First-principles data

crystal  space group  functional  result
Sr3Al2Sb4  C2/m  r2SCAN+rVV10  Sr 4d projected DOS at the Fermi level (states/eV per Sr atom) 0.016; Al 3p projected DOS at the Fermi level (states/eV per Al atom) 0.019; Sb 5s projected DOS at the Fermi level (states/eV per Sb atom) 0.003; Sb 5p projected DOS at the Fermi level (states/eV per Sb atom) 0.040
BaAu6Sn2  P4/mmm  DFT-r2SCAN  interband part of Im ε(ω) at a photon energy of 0.5 eV 39; interband part of Im ε(ω) at a photon energy of 0.75 eV 45; interband part of Im ε(ω) at a photon energy of 1 eV 33; interband part of Im ε(ω) at a photon energy of 1.25 eV 33; interband part of Im ε(ω) at a photon energy of 1.5 eV 25; interband part of Im ε(ω) at a photon energy of 2 eV 29
trigonal Ba3PuRe2N8  No. 164  r2SCAN shifted to the HSE06 gap  refractive index in the long-wavelength limit 2.62; ε_inf 6.84; 589 nm refractive index 2.93; Δn(λ → ∞) 0.131; optical birefringence at 589 nm 0.145; absorption threshold for vertical transitions at α = 1 μm⁻¹ 2.17 eV
BaV2TeO8  P21/c  DFT-r2SCAN  C11 50.4 GPa; C12 36.9 GPa; C13 22.9 GPa; C22 99.7 GPa; C23 23.7 GPa; C33 71.4 GPa
tetragonal RbNaCdTe2  No. 119  r2SCAN+SOC  SOC-induced split-off energy of the valence band 0.74 eV; valence-band spin splitting 7 meV; linear spin-splitting coefficient for holes 0.14 eV Å; conduction band spin-splitting energy 0.00 meV; SOC-induced spin-splitting parameter α (conduction band) 0.24 eV Å
monoclinic TiMoAs4  No. 8  DFT-r2SCAN  minimum As–As interatomic distance 2.45 angstrom; first-neighbor distance r(Mo–As) 2.60 angstrom; first-neighbor distance r(Ti–As) 2.63 angstrom
monoclinic SiBiP  No. 9  r2SCAN+rVV10  C44 41.5 GPa; C55 25.8 GPa; C66 10.5 GPa; C15 5.0 GPa; C25 -15.6 GPa; C35 -37.2 GPa
monoclinic Cs2SnW3O12  No. 5  DFT-r2SCAN  W 5d orbital occupancy per atom 3.1; occupied W 5d band center relative to the valence band maximum -4.01 eV; O 2p orbital occupancy per atom 4.9; occupied O 2p band center relative to the valence band maximum -2.16 eV
orthorhombic Y2GeTaN5  No. 36  DFT-r2SCAN  CBM effective mass 0.41 mₑ
orthorhombic Zr2NiIr  No. 31  DFT-r2SCAN  DOS(EF) (with SOC) 0.86 per eV per atom; E_coh with spin-orbit coupling 6.26 eV atom⁻¹
trigonal BaMgIn2Ga2  No. 164  DFT-r2SCAN  Fermi-level density of states 0.50 per eV per atom
monoclinic ordered LaGe0.5Si0.5  No. 12  DFT-r2SCAN  average La Bader charge 1.25 e; average Ge Bader charge -1.28 e; average Si Bader charge -1.21 e
Ba2CoRuO6  C2/m  r2SCAN+U  principal component of the electric field gradient at the ruthenium site 3.55 ×10²¹ V/m²; asymmetry parameter η of the Ru EFG tensor 0.50; Ru quadrupolar coupling constant CQ (absolute value) 39.5 MHz; highest pure quadrupole resonance frequency of ruthenium 11.3 MHz
Pd13Pt2  P-1  DFT-r2SCAN  Pd-projected spin moment magnitude from a calculation with spin-orbit coupling 0.37 Bohr magnetons; Pt-projected spin moment magnitude from a calculation with spin-orbit coupling 0.44 Bohr magnetons; total spin moment (SOC included) 5.38 μB per formula unit
Pd2PtSi  Fmmm  DFT-r2SCAN  lightness (L*) 81; redness (a*) -1; CIE b* 5; chroma (C*ab) 5
ZrVP  Pnma  DFT-r2SCAN  σ_abs/V for a small spherical nanoparticle in water at λ = 400–700 nm 13 μm²/μm³; σ_abs/V for a small spherical nanoparticle in water at λ = 700–1350 nm 4.9 μm²/μm³
orthorhombic Ti2VSi6  No. 21  DFT-r2SCAN  mean atomic volume 13.5 Å³ per atom
triclinic Zn2FeV3O11  No. 2  r2SCAN+U  C45 -4.3 GPa; C46 -0.3 GPa; C56 -2.2 GPa
hexagonal Nb2Mn3Rh  No. 194  DFT-r2SCAN  E_form -0.21 eV atom⁻¹
AgIn5S8  P-42m  r2SCAN+rVV10  Ag 4d orbital occupancy per atom 9.8; occupied Ag 4d band center relative to the valence band maximum -2.65 eV; In 5s orbital occupancy per atom 0.9; occupied In 5s band center relative to the valence band maximum -6.69 eV; In 5p orbital occupancy per atom 1.5; S 3p orbital occupancy per atom 4.6
Tl2UO2Cl4  C2/m  r2SCAN+rVV10  principal component of the electric field gradient at the thallium site -3.00 ×10²¹ V/m²; asymmetry parameter η of the Tl EFG tensor 0.34; principal component of the electric field gradient at the uranium site 70.5 ×10²¹ V/m²; asymmetry parameter η of the U EFG tensor 0.12; principal component of the electric field gradient at the oxygen site 0.56 ×10²¹ V/m²; asymmetry parameter η of the O EFG tensor 0.64
monoclinic Pd4Cu2Ag3  No. 12  DFT-r2SCAN  E_form -0.04 eV atom⁻¹
rhombohedral SrPdCu2Ga4  No. 166  DFT-r2SCAN  average Sr Bader charge 1.36 e; average Pd Bader charge -0.64 e; average Cu Bader charge -0.27 e; average Ga Bader charge -0.05 e
orthorhombic BaAlSn2  No. 63  DFT-r2SCAN  E_form -0.47 eV atom⁻¹
monoclinic KTiVF6  No. 15  r2SCAN+U  computed smallest direct gap 1.60 eV
tetragonal Y2PdAu  No. 123  DFT-r2SCAN  DOS(EF) (with SOC) 0.68 per eV per atom
hexagonal Sc3Pt2CuIn3  No. 189  DFT-r2SCAN  Cu quadrupolar coupling constant CQ (absolute value) 20.5 MHz; highest pure quadrupole resonance frequency of copper 10.2 MHz; principal component of the electric field gradient at the indium site 8.58 ×10²¹ V/m²; asymmetry parameter η of the In EFG tensor 0.80; In quadrupolar coupling constant CQ (absolute value) 160 MHz; highest pure quadrupole resonance frequency of indium 25.3 MHz
YbBe2AsP  P3m1  DFT-HSE06  computed smallest direct gap 1.37 eV; computed band gap in the presence of spin-orbit coupling 0.44 eV; computed direct band gap with SOC 0.89 eV
Ca2CmO4  Pbam  DFT-r2SCAN  computed E_gap 0.51 eV
Sc2CuN  Cmcm  DFT-r2SCAN  first-neighbor distance r(Sc–N) 2.18 angstrom; minimum Cu–Cu interatomic distance 2.55 angstrom
orthorhombic CaAgPO4  No. 63  DFT-r2SCAN  C44 37.4 GPa; C55 48.9 GPa; C66 30.2 GPa
monoclinic AuSbO3  No. 12  DFT-r2SCAN  R(450 nm) 17 %; R(550 nm) 15 %; R(633 nm) 15 %; R(650 nm) 14 %